Calculated properties

Cd2Zn3S3Se2 [R3m] by PBEsol → volume 23 Å³ per atom
SnSi7 [Pmm2], at 0.5 GPa by PBEsol → volume 21 Å³ per atom